{"compound": "SnSb3S3Br5", "space_group": "P1, no. 1", "method": "r²SCAN+rVV10", "E_f [eV atom⁻¹]": -0.6}
{"compound": "KMg4As3", "space_group": "P4/mmm, no. 123", "method": "r2SCAN meta-GGA", "E_f [eV atom⁻¹]": -0.8}
{"compound": "BaLa2O4", "space_group": "R3m, no. 160", "method": "HSE06 hybrid DFT", "E_f [eV atom⁻¹]": -3.2}
{"compound": "Pd3PbH", "space_group": "Pm-3m", "method": "r2SCAN meta-GGA", "E_f [eV atom⁻¹]": -0.2}
{"compound": "CsCa4Hg2TlC16", "space_group": "P-3m1, no. 164", "method": "r²SCAN+rVV10", "E_f [eV atom⁻¹]": -0.2}
{"compound": "Hf10PdZn3Pb2", "space_group": "Amm2, no. 38", "method": "r²SCAN+rVV10", "E_f [eV atom⁻¹]": -0.2}
{"compound": "Si4O5(BO3)2", "space_group": "P1, no. 1", "method": "r²SCAN+rVV10", "E_f [eV atom⁻¹]": -2.9}
{"compound": "NbBBi", "space_group": "Cmcm, no. 63", "method": "r2SCAN meta-GGA", "E_f [eV atom⁻¹]": -0.3}
{"compound": "ZrMnGe", "space_group": "P4/nmm, no. 129", "method": "r2SCAN meta-GGA", "E_f [eV atom⁻¹]": -0.7}
{"compound": "Ba4AcIn2SnO10", "space_group": "P4/mmm, no. 123", "method": "r2SCAN meta-GGA", "E_f [eV atom⁻¹]": -2.6}
{"compound": "Cs8(N3)7(OH)", "space_group": "Pmm2", "method": "r2SCAN meta-GGA", "E_f [eV atom⁻¹]": -0.3}
{"compound": "Sc16PoTe8S15", "space_group": "Cmm2, no. 35", "method": "HSE06 hybrid DFT", "E_f [eV atom⁻¹]": -1.8}
{"compound": "Ca2Ni3", "space_group": "R-3m", "method": "r2SCAN meta-GGA", "E_f [eV atom⁻¹]": -0.1}
{"compound": "Mg12BeS13", "space_group": "R3, no. 146", "method": "r²SCANh", "E_f [eV atom⁻¹]": -1.6}
{"compound": "PdPtS4", "space_group": "P21/c", "method": "r²SCAN+rVV10", "E_f [eV atom⁻¹]": -0.4}
{"compound": "AuHg2", "space_group": "P6_3/mmc, no. 194", "method": "r²SCAN+rVV10", "E_f [eV atom⁻¹]": 0.1}
{"compound": "PbBe3O4", "space_group": "P-62c, no. 190", "method": "r2SCAN meta-GGA", "E_f [eV atom⁻¹]": -2.4}
{"compound": "SrNi7In6", "space_group": "Ibam, no. 72", "system": "NM calculation", "method": "r2SCAN meta-GGA", "E_f [eV atom⁻¹]": -0.2}
{"compound": "Ti2W3N6", "space_group": "P6_3/mcm, no. 193", "method": "r2SCAN meta-GGA", "E_f [eV atom⁻¹]": -1.1}
{"compound": "Hf7AsO16", "space_group": "P1, no. 1", "method": "r2SCAN meta-GGA", "E_f [eV atom⁻¹]": -3.4}
{"compound": "K2NiF4-type Rb2CdCl4", "method": "r²SCAN+rVV10", "E_f [eV atom⁻¹]": -1.9}
{"compound": "KAsS2", "space_group": "R-3, no. 148", "method": "r²SCAN+rVV10", "E_f [eV atom⁻¹]": -0.7}
{"compound": "Mg3WO6", "space_group": "R-3, no. 148", "method": "r2SCAN meta-GGA", "E_f [eV atom⁻¹]": -2.8}
{"compound": "SiPSe", "space_group": "P2_1, no. 4", "method": "r²SCAN+rVV10", "E_f [eV atom⁻¹]": -0.3}
{"compound": "Sr2ScGaSe5", "space_group": "Cmc2_1, no. 36", "method": "HSE06 hybrid DFT", "E_f [eV atom⁻¹]": -1.8}
{"compound": "Li2MgSiTe4", "space_group": "Pc, no. 7", "method": "r2SCAN meta-GGA", "E_f [eV atom⁻¹]": -0.8}
{"compound": "LiGaS2", "space_group": "Pna21", "method": "r2SCAN meta-GGA", "E_f [eV atom⁻¹]": -1.2}
{"compound": "Pt7Si2Bi", "space_group": "I4/mmm, no. 139", "method": "r2SCAN meta-GGA", "E_f [eV atom⁻¹]": -0.5}
{"compound": "LiMn11Ge11O33(CO3)", "space_group": "P1, no. 1", "method": "HSE06 hybrid DFT", "E_f [eV atom⁻¹]": -1.8}
{"compound": "Al2SiS2", "space_group": "R3m, no. 160", "method": "r²SCAN+D4", "E_f [eV atom⁻¹]": -0.8}
{"compound": "SrY15In15SiO48", "space_group": "P1, no. 1", "method": "HSE06 hybrid DFT", "E_f [eV atom⁻¹]": -2.6}
{"compound": "Ti4Ge2C3", "space_group": "P-3m1, no. 164", "method": "r2SCAN meta-GGA", "E_f [eV atom⁻¹]": -0.7}